{"formula": "CdZnGe2O6", "sg": "No. 15", "case": "(001)-oriented surface, 5.3 Å thick layer", "xc": "PBEsol", "CBM depth below vacuum [eV]": 6.0}